{"formula": "1T-Gd₂CCl₂", "case": "at 600 kelvin", "xc": "r²SCAN+rVV10", "median heat-carrier speed in the most thermally conductive direction [km/s]": 2.0, "median relaxation time of heat-carrying phonons along the highest-κ direction [ps]": 5.5}
{"formula": "orthorhombic Ba₃SrTe₄", "sg": "Cmmm", "xc": "r²SCAN+rVV10", "Ba RMS displacement per axis at 0 K [Å]": 0.041, "Sr RMS displacement per axis at 0 K [Å]": 0.047, "Te RMS displacement per axis at 0 K [Å]": 0.042}
{"formula": "PtIn8O8", "sg": "Fm-3m", "case": "at 300 K", "xc": "DFT-r2SCAN", "median free path ℓ of the phonons that carry heat [nm]": 130, "median velocity of the phonons responsible for heat conduction [km/s]": 2.8, "median heat-carrier lifetime [ps]": 44}
{"formula": "K2SiAs2", "sg": "Ibam", "xc": "r²SCAN with spin–orbit coupling", "undoped conductivity σ along lattice vector a divided by scattering time τ at 900 K [×10¹⁸ per Ω m s]": 0.0014, "σbb/τ at zero doping and T = 900 K [×10¹⁸ per Ω m s]": 0.00092, "c-axis electrical conductivity per relaxation time σ/τ of the undoped material at 900 K [×10¹⁸ per Ω m s]": 0.0056}
{"formula": "Sr2Ta2O7", "sg": "C2/m", "case": "at 300 K", "xc": "DFT-r2SCAN", "lattice thermal conductivity along the a axis within a single 100 nm grain [W/m·K]": 2.9, "lattice thermal conductivity along the b axis within a single 100 nm grain [W/m·K]": 2.0, "lattice thermal conductivity along the c axis within a single 100 nm grain [W/m·K]": 2.5}
{"formula": "orthorhombic Ga₅P₃Se₂S", "sg": "Pmm2", "xc": "DFT-r2SCAN", "average longitudinal optical (LO) phonon energy [meV]": 34}
{"formula": "π-Mg₃FeAl₉Si₅", "xc": "DFT-r2SCAN", "Δa/a (%) per 1% ΔV/V": 0.31, "linear strain along c (%) per 1% increase in volume": 0.38}
{"formula": "monoclinic Si₂Se₃S", "sg": "Cm", "xc": "DFT-r2SCAN", "remark": "signs depend on the cell's orientation", "SHG coefficient d11 [pm/V]": -2.24, "SHG coefficient d33 [pm/V]": 0.15, "SHG coefficient d31 [pm/V]": -0.14, "SHG coefficient d32 [pm/V]": -0.06, "SHG coefficient d12 [pm/V]": -0.01, "SHG coefficient d13 [pm/V]": 0.00}